{"formula": "Mg2CuInS4", "sg": "I-42m", "case": "(100) face, 8.4 Å slab", "xc": "PET-OMat-S (machine-learned potential)", "surface energy σ [J m-2]": 1.0}
{"formula": "PdAuAg", "sg": "C2", "case": "(100) face, 6.9 Å slab", "xc": "DFT-PBEsol", "electron work function [eV]": 5.1}
{"formula": "Ba2ZnIn", "case": "slab cut parallel to the (110) plane, about 14 Å thick, with strontium in place of the outermost barium", "xc": "DFT-HSE06", "electron work function [eV]": 2.9}
{"formula": "Pd2Al", "sg": "Pnma", "xc": "r2SCAN+rVV10", "E_f [eV per atom]": -0.8}
{"formula": "alpha-bismuth selenide", "case": "Ga_Bi, 1/14 substitution", "xc": "HSE06+D3(BJ)", "calculated largest energy gap near the Fermi level [eV]": 1.163, "calculated E_gap (HOMO-LUMO) [eV]": 1.163, "measured": "undoped Bi2Se3 (rhombohedral, R-3m): band gap = 0.3 eV (single crystal)"}
{"formula": "TiPt6Ga", "sg": "P4/mmm", "case": "Au_Pt (next to 2 Ga, 8 Pt and 2 Ti), 1/24 substitution", "xc": "DFT-r2SCAN", "unit cell dimension a [Å]": 3.924, "lattice constant c [Å]": 7.828, "average distance from the dopant site to its 12 nearest neighbors [Å]": 2.801, "change in average atomic volume [%]": 0.522}
{"formula": "CeCd3", "sg": "I4/mmm", "xc": "DFT-PBEsol", "highest spin moment of any atom [μ_B]": 0.650, "mean density of states in a window of roughly ±0.4 eV centred on E_F [states/eV per atom]": 2.305, "spin polarization P close to the Fermi level [%]": 60.64}
{"formula": "InGa6N4Sb3", "sg": "Cm", "xc": "DFT-r2SCAN", "average distance d_avg from N to the 4 nearest atoms [Å]": 2.062}
{"formula": "Li4Ca2MgSi2N6", "sg": "C2/m", "case": "Bi_Si, 1/4 substitution", "xc": "DFT-PBEsol", "ΔE_sub [eV]": 7.5}
{"formula": "Sc2InS4", "sg": "I41/amd", "case": "Se substituting for S, 1 in 16", "xc": "MACE-MPA-0 (machine-learned potential)", "ΔE_sub [eV]": 0.3}
{"formula": "A15 V3Au", "sg": "Pm-3n", "case": "In_Au, 1/8 substitution", "xc": "DFT-PBEsol", "mean density of states in a window of roughly ±0.4 eV centred on E_F [states/eV per atom]": 1.357}
{"formula": "Nb4SiC2", "sg": "Cmcm", "case": "In_Si, 1/6 substitution", "xc": "DFT-r2SCAN", "mean density of states in a window of roughly ±0.4 eV centred on E_F [states/eV per atom]": 0.392}
{"formula": "zincblende magnesium selenide", "case": "Rh_Mg, dopant: Rh, 6.25%", "xc": "DFT-HSE06", "calculated largest energy gap near the Fermi level [eV]": 2.257, "calculated E_gap (HOMO-LUMO) [eV]": 2.257, "cell spin magnetic moment [μ_B]": 3, "highest spin moment of any atom [μ_B]": 1.939, "measured": "undoped MgSe (zinc blende, F-43m): band gap = 4.05 eV (300 K)"}
{"formula": "HfAuN", "case": "slab cut parallel to the (010) plane, thickness: approx. 10 Å, indexing: ordered cell, substitution: Ag for outermost Au", "xc": "optB88-vdW", "remark": "doubtful", "mean density of states in a window of roughly ±0.2 eV centred on E_F [states/eV per atom]": 0.352}
{"formula": "BaMgCuAs2", "sg": "I-4m2", "case": "(100) face, 4.2 Å slab", "xc": "WC", "electron work function [eV]": 3.8}
{"formula": "TaPd2", "sg": "Immm", "case": "(100) face, 4.3 Å slab", "xc": "HISS+SOC", "remark": "doubtful: it includes the strain energy of another functional's geometry", "surface energy σ [J m-2]": 2.3}
{"formula": "cadmium selenate", "sg": "Pmn21", "case": "(100) face, 13.1 Å slab", "xc": "LAK", "ionization potential (IP) [eV]": 8.3}
{"formula": "NbBr2I2", "sg": "Immm", "case": "Se_I (site 1 of 2), 1/16 substitution", "xc": "HSE06+SOC", "calculated largest energy gap near the Fermi level [eV]": 1.324, "calculated E_gap (HOMO-LUMO) [eV]": 1.324, "cell spin magnetic moment [μ_B]": 0.996, "highest spin moment of any atom [μ_B]": 0.404, "magnitude of the largest atomic orbital magnetic moment [μ_B]": 0.008}
{"formula": "IrSiTe", "sg": "P21/c", "case": "(010) face, 12.5 Å slab", "xc": "DFT-r2SCAN", "electron affinity χ [eV]": 4.8}
{"formula": "tantalum pentoxide", "sg": "Cmmm", "xc": "mBJ", "calculated largest energy gap near the Fermi level [eV]": 3.615, "calculated E_gap (HOMO-LUMO) [eV]": 3.615, "measured": "Ta2O5 (phase not stated): band gap = 3.9 eV"}
{"formula": "Sr4PdZn3", "sg": "Pmm2", "case": "neutral v_Zn (site 1 of 3), 32-atom supercell", "xc": "DFT-r2SCAN", "mean density of states in a window of roughly ±0.4 eV centred on E_F [states/eV per atom]": 0.666}
{"formula": "YGa3Al2", "sg": "P-3m1", "case": "neutral v_Ga (10-fold site), 36-atom supercell", "xc": "DFT-r2SCAN", "average displacement of first-nearest-neighbor atoms away from the defect site [Å]": -0.044, "maximum atomic displacement in the host lattice [Å]": 0.449}
{"formula": "rocksalt plutonium monotelluride", "xc": "DFT-HSE06", "highest spin moment of any atom [μ_B]": 5.329}
{"formula": "SrCF", "sg": "C2/m", "case": "(010) face, 10.2 Å slab", "xc": "HSEsol", "electron affinity χ [eV]": 0.8}
{"formula": "Ti3TlC", "sg": "Pm-3m", "xc": "DFT-PBEsol", "Voigt-Reuss-Hill Poisson ratio ν_VRH": 0.259, "speed of sound (longitudinal, polycrystalline) [km/s]": 5.938, "transverse elastic wave velocity in the polycrystal [km/s]": 3.385, "Debye characteristic temperature from elastic data [K]": 455.0}
{"formula": "Al5P4As", "sg": "Cm", "xc": "DFT-r2SCAN", "calculated minimum direct energy gap [eV]": 2.168}
{"formula": "BaYSe2F", "sg": "P4/mmm", "case": "neutral O_i, 30-atom supercell", "xc": "DFT-HSE06", "calculated largest energy gap near the Fermi level [eV]": 2.607, "calculated E_gap (HOMO-LUMO) [eV]": 2.607}
{"formula": "wurtz-stannite Ag2CdSiS4", "case": "Nb_Cd, 1/4 substitution", "xc": "DFT-r2SCAN", "cell spin magnetic moment [μ_B]": 1.074, "highest spin moment of any atom [μ_B]": 0.688}
{"formula": "NbW3", "sg": "Fm-3m", "xc": "DFT-r2SCAN", "unit cell dimension a [Å]": 6.390}
{"formula": "MoRu2Ni", "case": "(100) film, about 8 Å thick ({11-20} on the underlying hexagonal axes), with Pt for the outermost Ni", "xc": "DFT-r2SCAN", "mean density of states in a window of roughly ±0.2 eV centred on E_F [states/eV per atom]": 1.018}
{"formula": "WMo9", "sg": "P4/mmm", "case": "(110) surface, 6.6 Å film", "xc": "DFT-r2SCAN", "surface energy σ [J m-2]": 3.1}
{"formula": "YScO4", "sg": "Cm", "xc": "DFT-HSE06", "calculated largest energy gap near the Fermi level [eV]": 5.368, "calculated E_gap (HOMO-LUMO) [eV]": 5.368}